Compound & Symmetry & System & Functional & Lattice thermal conductivity in its worst direction at 300 K by the Boltzmann equation in r2SCAN+U [W/(m K)] & Ratio of the best direction's lattice thermal conductivity to the worst's at 300 K by the Boltzmann equation in r2SCAN+U & Mean width of the phonons, as a share of their frequency, at 300 K by the Boltzmann equation in r2SCAN+U [%] & Share of the lattice thermal conductivity that is tunnelling between modes at 300 K by the Boltzmann equation in r2SCAN+U [%] & Mean lattice thermal conductivity in r2SCAN+U at 300 K in grains of 50 nm [W/(m K)] \\
\hline
GaIn3Cu6Lu2O12 & P-31m & temperature: 300, grain: 50 & Boltzmann equation in r2SCAN+U & 8.62 & 1.16 & 1.69 & 4.17 & 4.3 \\